{"compound": "Σ27 (552)[1-10] symmetric tilt grain boundary in fcc Ir", "method": "r2SCAN meta-GGA", "remark": "not checked against measurements", "reversible work of separation into plain, relaxed crystal faces [J/m²]": 4.35, "bulk cleavage energy on the grain boundary planes [J/m²]": 5.84}